Computed values

crystal  symmetry  system  theory  remark  result
RbNbS3  P63mc  -  HSE06  -  calculated Eg (direct) 0.88 eV
KHgSn  P63/mmc  -  r2SCAN+rVV10  -  mean atomic volume 33.3 Å³ per atom
NaAlO2  Fd-3m  -  r2SCAN  without LO-TO splitting  ω_max(Γ) 996 cm⁻¹
Au5Ga4Sb3  R-3m  wavelength: 633, thickness: 10  PBEsol, from the optical spectrum  -  ħω_p (Drude) 5.73 eV
Li2CoAl3  P-3m1  -  r2SCAN  -  mean atomic volume 12.8 Å³ per atom
Li4Pb2Si3O12  R-3c  -  r2SCAN  -  net spin moment 0.00 μ_B/atom
In3AsSe2Br2  Imm2  -  HSE06  -  calculated Eg (direct) 1.97 eV
Yb4Rh7P6  Im-3m  -  r2SCAN  the magnetic order is undecided  largest site-resolved magnetic moment 0.43 μB; saturation magnetization 0.08 T; absolute spin polarisation at the Fermi level 76 %; E(lowest non-FM order) − E(FM) 3 meV per magnetic atom